Computed values

Ba3 Nb1 O9 Sn2 (space group #164); DFT-HSE06 (remark: without LO-TO splitting); highest zone-center phonon: 720 cm⁻¹